Computed values

(C4H6O2N2)(C4H4O4) [P-1, #2] / r²SCAN+rVV10 shifted to the HSE06 gap / n(589 nm) at 59° from the a axis: 1.48 / refractive index at 589 nm at 17° to the c axis: 1.69 / refractive index at 589 nm for light polarized at 27° to b: 1.92
Ba2InS6Ta [P21/c, #14] / r²SCAN+rVV10 shifted to the HSE06 gap / refractive index at 589 nm nearly normal to the bc plane: 3.72 / refractive index at 589 nm at 7° to the c axis: 3.76 / n (E ∥ b, λ = 589 nm): 3.81
GeMnO6Rh [P42nm, #102] / r²SCAN+U shifted to the HSE06 gap / ordinary refractive index at 589 nm: 2.35 / refractive index n in the crystallographic c direction at λ = 589 nm: 1.59
AsOCl (arsenic(III) oxychloride) [C2, #5] / r²SCAN+rVV10 shifted to the HSE06 gap / refractive index at 589 nm at 46° to the c axis: 1.81 / n (E ∥ b, λ = 589 nm): 1.91 / n(589 nm) at 30° from the a axis: 2.12